Calculated properties

crystal, space group, case, functional, remark, result
molybdenum (Mo), Im-3m, "cleavage fracture on a (100) plane decorated with Ti_Mo substitutional defects, 2.52 Ti per nm² or 1 per 4 primitive cells of the plane, neutral cell, cut between atomic planes 1.58 Å apart", r²SCAN, not checked against measurements; r2SCAN probably overstates the clean faces' magnetism, ideal work of separation to form two relaxed surfaces 6.78 J m-2
CeO2, Fm-3m, "cleavage on the (110) plane, fluorite-type structure, cut between atomic planes 1.92 Å apart, with Ce and O outermost on both sides", HSE06 on r²SCAN geometries, not checked against measurements; may depend on the slab's thickness, ideal work of separation to form two surfaces relaxed with (1×1) periodicity 2.34 J m-2
copper (Cu), Fm-3m, "cleavage fracture on a (100) plane decorated with Be_Cu substitutional defects, 3.92 Be per nm² or 1 per 4 primitive cells of the plane, neutral cell, cut between atomic planes 1.79 Å apart", r²SCAN+rVV10 on r²SCAN geometries, not checked against measurements, ideal work of separation to form two relaxed surfaces 4.08 J m-2
Hf, P63/mmc, "cleavage on the (11-20) plane, cut between atomic planes 1.60 Å apart", RPBE on rescaled r²SCAN geometries, not checked against measurements; may be of another magnetic state, ideal work of separation to form two surfaces relaxed with (1×1) periodicity 3.45 J m-2; sum of the unrelaxed surface energies of the two cleavage faces (γ_1 + γ_2) 3.72 J m-2; maximum traction under rigid separation (estimated at the r2SCAN peak-traction opening) 17.5 GPa
metallic lead (Pb), Fm-3m, "brittle cleavage parallel to the (110) crystallographic plane, cut between atomic planes 1.77 Å apart", r²SCAN, not checked against measurements, ideal work of separation to form two surfaces relaxed with (1×1) periodicity 0.684 J m-2; sum of the unrelaxed surface energies of the two cleavage faces (γ_1 + γ_2) 0.883 J m-2; σ_max of the rigid traction–separation curve 4.16 GPa; opening displacement at peak traction 0.8 angstrom; ideal work of separation per severed bond (no relaxation) 0.16 eV
aluminium phosphide (AlP), F-43m, "brittle cleavage parallel to the (100) crystallographic plane, with a stepped cut in a cell of 5.47 × 5.47 Å", r²SCAN, not checked against measurements; may depend on the slab's thickness, ideal work of separation to form two relaxed surfaces in the most favorable configuration found with r2SCAN 3.03 J m-2
Ru, P63/mmc, "cleavage through a sheet of Pt on Ru sites in the (0001) plane, 3.95 Pt per nm² or 1 per 4 primitive cells of the plane, neutral cell, cut between atomic planes 2.13 Å apart", r²SCAN+rVV10 on r²SCAN geometries, not checked against measurements, ideal work of separation to form two relaxed surfaces 6.03 J m-2
Al3Pd2, P-3m1, "brittle cleavage parallel to the (01-12) crystallographic plane, D513 structure, cut between atomic planes 1.93 Å apart, with Pd and Al outermost on both sides", r²SCAN, "not checked against measurements; the indices depend on the axes' setting, which may be turned 180° about c from the usual one", ideal work of separation to form two surfaces relaxed with (1×1) periodicity 3.29 J m-2; sum of the unrelaxed surface energies of the two cleavage faces (γ_1 + γ_2) 3.41 J m-2; σ_max of the rigid traction–separation curve 22.3 GPa; opening displacement at peak traction 0.6 angstrom; ideal work of separation per severed bond (no relaxation) 0.50 eV